Calculated properties

- fluorinated rutile GeO2(110), with 5.6 terminal F and 5.6 bridging F per nm², after adsorbing 7.5 HF per nm², reaction HF(g) → HF(surface, split or whole), 1.07 nm² cell: RPBE//r2SCAN+rVV10 (remark: not checked against measurements; a rebuilt layer, which a real surface needn't reach; sensitive to the slab's thickness) mean reaction energy (from zero up to this coverage) -0.35 eV, mean reaction energy (from 5.6 per nm² up to this coverage) -0.23 eV
- the reaction Al(CH3)ClF* → Al(CH3)F* + Cl* on Al-terminated D023-ZrAl3(110): harmonic transition-state theory on optB88-vdW//rev-vdW-DF2 (remark: the same calculation in rev-vdW-DF2 missed its lab check on barriers) log10 of the forward rate constant in s⁻¹ (200 °C) 11.2, log10 of the forward rate constant in s⁻¹ (300 °C) 11.5, log10 of the forward rate constant in s⁻¹ (400 °C) 11.7, log10 of the backward rate constant in s⁻¹ (300 °C, per site at unit coverages) 11.8, log10 of the reaction probability per collision from the gas (300 °C) 0.0
- gas-phase insertion reaction of SiH2 with MoI4 giving Mo(SiH2I)I3: r2SCAN-D4//ωB97X-D3(BJ) (remark: the same calculation in ωB97M-V missed its lab check on transition metals' reaction enthalpies; the bond is only partly broken in the product) reaction enthalpy at 298 K -215.6 kJ/mol
- amorphous In-Ga-Zn oxide (In:Ga:Zn = 2:3:1), O atom (bonded to 2 In and 1 Ga; 2.81 Å from the defect) at an O vacancy holding two H (charge +2; as one H on metal and a hydroxyl; the missing O was bonded to 1 In, 2 Ga and 1 Zn; nearest metals Ga at 1.8 Å, Ga at 2.3 Å, In at 2.4 Å, Zn at 2.8 Å and Ga at 3.4 Å): HSE06 on r2SCAN geometries (remark: such values missed their lab check; a learned potential made the glass) quadrupole coupling C_Q of ¹⁷O 3.91 MHz
- ordered Mg0.5Zn0.5Se in P-4m2, Ar interstitial defect, ordered phase of the alloy: HSE (remark: the carriers may be the host's own; a lower state may be missing; the host's gap may be too narrow; this method missed its lab check) transition level above valence band (+2/0) 0.75 eV, transition level below conduction band (+2/0) 2.19 eV
- β-Si3N4(0001) with 6.0 NH2 and 6.0 NH per nm², band of the symmetric C-H stretch of CH2 bonded to C and N (mixed with the C-H stretch of CH3 bonded to N; one mode per cell) at the reacting site after the step N-Hf(NH2)(NEtMe)2* + NH3 → N-Hf(NH2)2(NEtMe)* + HNEtMe (earlier: Hf(NEtMe)4 binds at N-H and loses NEtMe as HNEtMe, then NH3 replaces the grafted group's NEtMe with NH2, releasing HNEtMe), 1.5 nm² cell: r2SCAN+rVV10 (remark: not checked against measurements; the product may have lower forms) infrared intensity (per cell, field normal to the surface) 27 km/mol
- Pt grown on Pt(111) by thermal MeCpPtMe3/O3 ALD, doses: 10 Pa for 2 s then 100 Pa for 10 s, with 5 s purges: a mean-field microkinetic model on rev-vdW-DF2 (worse than guessing on published processes) (remark: this model missed its lab check; depends on steps whose barriers are unknown; the model has no sink for the precursor's carbon, so any that stays limits growth; saturation is unsure, as dense layers rebuild the surface; the precursor may go on decomposing, so the real window may end far lower; the film may be impure) lowest temperature of the ALD window (scanned from 50 to 400 °C) 125 °C
- Al3Hf in I4/mmm, D0_22 phase at stoichiometry: RPBE + transition-state theory with r2SCAN vibrations (remark: the same calculation in r2SCAN missed its lab check on diffusion in compounds; a lower path may exist) Arrhenius activation energy at 300 °C of the net-transport (not tracer) diffusivity of Al (along c) 2.25 eV, log10 of the net-transport (not tracer) diffusivity of Al in cm²/s at 100 °C (along c) -31.7, log10 of the net-transport (not tracer) diffusivity of Al in cm²/s at 300 °C (along c) -21.0, log10 of the net-transport (not tracer) diffusivity of Al in cm²/s at 400 °C (along c) -18.1
- SiC in F-43m, Ni on Si's site at the Si core of the Lomer edge dislocation, Burgers vector 1/2⟨110⟩, line along ⟨110⟩, glide plane (001), core structure: 5/7 ring, one defect per 12.3 Å of line: r²SCAN (remark: not checked against measurements; the crystal between the cell's cores is strongly sheared) transition level above the bulk valence band (+1/0, at the core) 0.75 eV, transition level above the bulk valence band (0/-1, at the core) 1.11 eV, transition level above the bulk valence band (+2/+1, in the bulk) 0.03 eV, transition level above the bulk valence band (+1/0, in the bulk) 0.41 eV, transition level above the bulk valence band (0/-1, in the bulk) 0.86 eV
- RuSi in Pm-3m, free-standing 0.96 nm diameter [110] nanowire, 24 atoms per repeat, as Ru12Si12: PBEsol on rescaled r2SCAN geometries (remark: this method missed its lab check on elements' work functions) work function 4.47 eV
- gallium monophosphide (GaP) in F-43m, magnesium on the gallium sublattice at the Ga-core 30° Shockley partial dislocation, Burgers vector 1/6⟨112⟩, line along ⟨110⟩, glide plane (111), core structure: glide set, with its core atoms paired along the line, one defect per 15.4 Å of line: HSE06 on r2SCAN geometries (remark: the same calculation in r2SCAN missed its lab check in Si; includes the potential of a charged line, which depends on the cell) binding energy to the dislocation (positive if they attract, Fermi level 0.71 eV above the valence band) 0.89 eV, binding energy to the dislocation (positive if they attract, Fermi level 1.96 eV above the valence band) 0.23 eV
- amorphous In-Ga-Zn oxide (In:Ga:Zn = 5:1:3), O atom (bonded to 2 In and 2 Zn; 3.09 Å from the defect) at interstitial H (charge -1; as H on metal; nearest metals In at 1.8 Å, In at 1.9 Å, Zn at 2.7 Å, Zn at 3.4 Å and In at 3.4 Å): LAK on r2SCAN geometries (remark: such values missed their lab check; a learned potential made the glass; usually not the lowest form at this charge; includes a lasting rearrangement of the glass) quadrupole coupling C_Q of ¹⁷O 2.63 MHz